Computed values

We ran r²SCAN+U+rVV10 on SrMn₂O₄ (I4₁/a, No. 88) and found that its atomic volume is 12.4 Å3/atom.
When AgCuSe (Cmcm) is calculated with HSE06 hybrid DFT, the calculated lowest direct bandgap is 0.69 eV.
When RbB6 (Pm-3m) is calculated with r2SCAN meta-GGA, the theoretical density is 3.23 g/cm³, the energy above the lowest-energy combination of other phases is -9 meV atom⁻¹, the E_coh is 5.42 eV per atom and the D(E_F) is 0.19 per eV per atom.
When LiNi₂P₂ (I4/mmm, No. 139) is calculated with r2SCAN meta-GGA, the enthalpy of formation is -0.65 eV per atom.
When Cs₂KScCl₆ (P2₁/c, No. 14) (NSP calculation) is calculated with r²SCAN+rVV10, the enthalpy of formation is -2.48 eV per atom.
When ScPtCu (P4/nmm) is calculated with r2SCAN meta-GGA, the enthalpy of formation is -0.84 eV per atom.
We ran PET-MAD corrected by r²SCAN on orthorhombic lanthanum orthotantalate (temperature: 1200) and found that its mean CLTE, 300 K to 1200 K (MD, DFT-corrected potential) is 8.1 ×10⁻⁶ K⁻¹ and its absolute value of the average linear CTE (300–1200 K) is 8.1 ×10⁻⁶ K⁻¹.
We ran r2SCAN meta-GGA on Ce₂N (R3̄m, No. 166) and found that its net magnetization is 0.00 μB/atom.